With r²SCAN+SOC, we obtain for Sc$_2$AsTe [R$\bar{3}$m] a density of states within about 0.2 eV of the Fermi level of 0.463 states/eV per atom and a mean Fermi velocity of 4.704 10⁵ m/s.
Calculations on MgLaRh$_4$ [F$\bar{4}$3m] with HSE12+SOC yield a density of states within about 0.2 eV of the Fermi level of 0.651 states/eV per atom.
With optB88-vdW, we obtain for LaRu$_2$SiAs [I4mm] a density of states within about 0.2 eV of the Fermi level of 0.443 states/eV per atom.
Calculations on VHfCN [I$\bar{4}$m2] (on the lattice of TiHfCN) with hybrid DFT (HSE06) yield a density of states within about 0.2 eV of the Fermi level of 0.329 states/eV per atom.
With DFT-PBEsol, we obtain for La$_2$PdZnAs$_2$O$_2$ [P$\bar{4}$m2] (+1.6% biaxial strain in the (110) plane) a density of states within about 0.2 eV of the Fermi level of 0.449 states/eV per atom, an energy relative to the unstrained cell of 3.775 meV/atom and a mean in-plane stress, positive in tension of 2.063 GPa.
Calculations on In$_4$BSb$_5$ [Imm2] (-0.5% biaxial strain in the (001) plane) with HSE03 yield a density of states within about 0.2 eV of the Fermi level of 0.017 states/eV per atom, an energy relative to the unstrained cell of 0.376 meV/atom and a mean in-plane stress, positive in tension of -0.387 GPa.
With LDA (VWN), we obtain for TaRu$_3$ [Pm$\bar{3}$m] a density of states within about 0.2 eV of the Fermi level of 1.121 states/eV per atom and a mean Fermi velocity of 4.823 10⁵ m/s.
With DFT (LDA), we obtain for VRhSb [F$\bar{4}$3m] a density of states within about 0.2 eV of the Fermi level of 0.905 states/eV per atom, a mean Fermi velocity of 1.560 10⁵ m/s, a spin polarisation near the Fermi level of 97.84 % and a largest spin moment on one atom of 0.971 μB.
Calculations on FeCu4S4 [I-42m] (+1% uniaxial strain along [001]) with DFT (LDA) yield a density of states within about 0.2 eV of the Fermi level of 0.394 states/eV per atom, a spin polarisation near the Fermi level of 71.87 % and a largest spin moment on one atom of 2.868 μB.
With DFT-PBEsol, we obtain for Sc2RuCo3 [R-3m] a density of states within about 0.2 eV of the Fermi level of 1.128 states/eV per atom, a spin polarisation near the Fermi level of -22.30 % and a largest spin moment on one atom of 0.562 μB.
Calculations on ordered Sn$_{0.5}$Si$_{0.5}$Pb$_3$ [P3m1] with AM05 yield a density of states within about 0.2 eV of the Fermi level of 0.355 states/eV per atom.
With DFT (r2SCAN), we obtain for Rh$_2$AgSn [Fm$\bar{3}$m] a density of states within about 0.2 eV of the Fermi level of 0.386 states/eV per atom, a mean Fermi velocity of 5.387 10⁵ m/s, a Drude plasma energy (mean over directions) of 5.045 eV and a resistivity times mean free path, ρλ (mean over directions) of 14.55 10⁻¹⁶ Ω m².
Calculations on CuAg [Fd-3m] with hybrid DFT (HSE06) (remark: doubtful) yield a density of states within about 0.2 eV of the Fermi level of 0.256 states/eV per atom.
Calculations on ScZrN [P$\bar{6}$m2] (+1.5% biaxial strain in the (11-20) plane) with MS-PBEl yield a density of states within about 0.2 eV of the Fermi level of 0.384 states/eV per atom, an energy relative to the unstrained cell of 5.324 meV/atom and a mean in-plane stress, positive in tension of 3.804 GPa.
With DFT (r2SCAN), we obtain for NbPtGe [P6$_3$mc] a density of states within about 0.2 eV of the Fermi level of 0.685 states/eV per atom, a Drude plasma energy (mean over directions) of 3.225 eV, a Drude plasma energy (in the basal plane) of 3.012 eV, a Drude plasma energy (along c) of 3.615 eV, a resistivity times mean free path, ρλ (mean over directions) of 15.24 10⁻¹⁶ Ω m² and a resistivity times mean free path, ρλ (in the basal plane) of 17.66 10⁻¹⁶ Ω m².
Calculations on W2MoB2 [P4/mbm] with DFT (r2SCAN) yield a density of states within about 0.2 eV of the Fermi level of 0.403 states/eV per atom.
Calculations on ScZrRuFe [F-43m] (-2.25% biaxial strain in the (001) plane, other dimensions held) with hybrid DFT (HSE06) yield a density of states within about 0.2 eV of the Fermi level of 0.358 states/eV per atom, a mean Fermi velocity of 7.596 10⁵ m/s, an energy relative to the unstrained cell of 21.36 meV/atom and a mean in-plane stress, positive in tension of -10.08 GPa.
With HSEsol+SOC, we obtain for SrNiSiN [P4/nmm] a density of states within about 0.2 eV of the Fermi level of 0.179 states/eV per atom.
With DFT-PBEsol, we obtain for WAu [Cmme] (on the lattice of NbAu) a density of states within about 0.2 eV of the Fermi level of 0.680 states/eV per atom and a mean Fermi velocity of 5.313 10⁵ m/s.
Calculations on TaRuAl [I4mm] (on the lattice of MoRuAl) with MS2 yield a density of states within about 0.2 eV of the Fermi level of 0.620 states/eV per atom and a mean Fermi velocity of 3.181 10⁵ m/s.
Calculations on orthorhombic Co2MnNiB2 [Fmm2, no. 42] with DFT (r2SCAN) yield a density of states within about 0.2 eV of the Fermi level of 0.292 states/eV per atom, a spin polarisation near the Fermi level of -26.05 % and a largest spin moment on one atom of 3.179 μB.
With optB88-vdW, we obtain for TiIrGe [P$\bar{6}$m2] a density of states within about 0.2 eV of the Fermi level of 0.694 states/eV per atom and a mean Fermi velocity of 4.085 10⁵ m/s.
With hybrid DFT (HSE06), we obtain for Ca$_2$HgCuP$_2$ [P$\bar{6}$m2] a density of states within about 0.2 eV of the Fermi level of 0.332 states/eV per atom, a shear modulus (Hill average) of 25.18 GPa, a Young's modulus (Hill average) of 66.31 GPa, an elastic constant C11 of 117.3 GPa, an elastic constant C12 of 55.18 GPa and an elastic constant C13 of 36.53 GPa.
Calculations on NbRu$_5$Si$_4$ [P4/mmm] with DFT (r2SCAN) (remark: doubtful) yield a density of states within about 0.2 eV of the Fermi level of 0.318 states/eV per atom.
Calculations on ReFePt [P3m1] with HLE17 (remark: not the ground state) yield a density of states within about 0.2 eV of the Fermi level of 1.054 states/eV per atom, a mean Fermi velocity of 3.677 10⁵ m/s, a spin polarisation near the Fermi level of -16.96 % and a largest spin moment on one atom of 2.736 μB.
Calculations on Hf$_3$ZrO [Pm$\bar{3}$m] with SCAN yield a density of states within about 0.2 eV of the Fermi level of 0.664 states/eV per atom.
Calculations on BaZrAg [P4/nmm] with HISS+SOC yield a density of states within about 0.2 eV of the Fermi level of 1.105 states/eV per atom.
Calculations on LaPt$_2$Si$_2$ [I4/mmm] with DFT (r2SCAN) yield a density of states within about 0.2 eV of the Fermi level of 0.540 states/eV per atom, a Drude plasma energy (mean over directions) of 5.020 eV, a Drude plasma energy (in the basal plane) of 4.710 eV, a Drude plasma energy (along c) of 5.589 eV, a resistivity times mean free path, ρλ (mean over directions) of 12.09 10⁻¹⁶ Ω m² and a resistivity times mean free path, ρλ (in the basal plane) of 13.03 10⁻¹⁶ Ω m².
With DFT (r2SCAN), we obtain for Nb2Pt [I4/mcm] (at 9 GPa) a density of states within about 0.2 eV of the Fermi level of 0.864 states/eV per atom.
With DFT (LDA), we obtain for CdGaBiTe [R3m] (on the lattice of CdAlBiTe) a density of states within about 0.2 eV of the Fermi level of 0.038 states/eV per atom.
Calculations on Mo$_2$Ru [Cmme] (on the lattice of Mo2Ag) with GAM yield a density of states within about 0.2 eV of the Fermi level of 1.341 states/eV per atom.
Calculations on Ag$_2$In [Cmcm] (-1.5% biaxial strain in the (001) plane) with HISS yield a density of states within about 0.2 eV of the Fermi level of 0.243 states/eV per atom, an energy relative to the unstrained cell of 2.986 meV/atom and a mean in-plane stress, positive in tension of -1.751 GPa.